Simulation summary

Task: estimate the TASK result for an O vacancy near the interface of amorphous La2O3 on amorphous SiO2 (4.1 Å into the amorphous La2O3 from interface 1, at a site bonded to 4 La) (remark: one site in one model; shallow levels aren't counted; a nearby site is lower; a lower state of another sort isn't counted; a lower structure may be missing).
Answer: thermodynamically stable charge state with E_F at the valence band maximum of amorphous La2O3 2 e and q at E_F = E_CBM of amorphous La2O3 0.00 e

Task: estimate the r2SCAN result for an O vacancy near the interface of amorphous La2O3 on amorphous HfO2 (3.2 Å into the amorphous HfO2 from interface 1, at a site bonded to 4 Hf) (remark: one site in one model; shallow levels aren't counted; the defect moves or rebonds away from this site; a lower structure may be missing).
Answer: thermodynamically stable charge state with E_F at the valence band maximum of amorphous La2O3 2 e and q at E_F = E_CBM of amorphous La2O3 0.00 e